α-cristobalite SiO2(101) with OSi(CH3)3 and OH surface densities of 2.4 and 2.4 nm⁻², respectively, band of the symmetric C-H stretch of CH3 bonded to Si (2 modes per cell) at the reacting site before the step O-H* + SiMe3(NMe2) → O-SiMe3* + HNMe2, computational cell 1.6 nm² in area by r2SCAN+rVV10 (remark: one of several forms of this termination) → d_avg of the bonds involved in the stretching mode 1.095 Å, bond-projected interatomic force constant in Cartesian coordinates 30.0 eV/Å²